Calculated properties

Crystal	System	Method	Remark	Result
clean NiAl(110) surface	surface Ni atom (bonded to 6 Al and 4 Ni, and to Ga of the adsorbate; 0.2 Å below the adsorbate-free surface's top heavy atom; one of 2 alike) beside reacted GaEt3 (split into C4H10Ga (on Al and Ni) and C2H5 (on Al and Ni)), surface concentration Γ = 1.08 nm⁻²	r²SCAN ΔSCF on r²SCAN+rVV10 geometries	its lab check passed, but had no case like this; other products may be lower	Ni 2p3/2 core-level binding energy (CLBE, Fermi-level reference, aligned to one measured peak) 852.81 eV; Ni 2p3/2 core-level shift with respect to the substrate line -0.07 eV; Ni 2p3/2 initial-state shift vs. the substrate line -0.12 eV; final-state term of ΔEB(Ni 2p3/2) relative to the substrate peak 0.05 eV
pristine (010) facet of Pnma NiSi (smallest lattice constant b)	surface Ni atom (bonded to 5 Si, and to Mg of the adsorbate; 0.1 Å below the adsorbate-free surface's top heavy atom) beside intact adsorbed MgCp2, surface concentration Γ = 0.89 nm⁻²	r²SCAN ΔSCF on r²SCAN+rVV10 geometries	its lab check passed, but had no case like this; the thin slab distorts; the surface is metastable, as it has a lower form; partly dissociated, with a bond stretched by over 18%; its calibration, in a metal, may not carry over; at best metastable, as a reacted form is lower	Ni 2p3/2 core-level binding energy (CLBE, Fermi-level reference, aligned to one measured peak) 853.17 eV